First-principles data

According to PET-MAD-S 1.6 (machine-learned potential), P3 Rh4 Sr1 (P4/mmm) has a ΔHf of -0.99 eV/atom.
According to HSE, Cd4 Hg3 S6 Se1 (R3m) (at 4 GPa) has a computed energy gap of 0.76 eV.
At the HSE level, Cu3 Ru5 (Amm2) shows a cell volume per atom of 13.0 A^3/atom.
At the GGA-PBEsol level, Cd2 Hg1 Mg3 Se6 (P3m1) shows a cell volume per atom of 27.3 A^3/atom.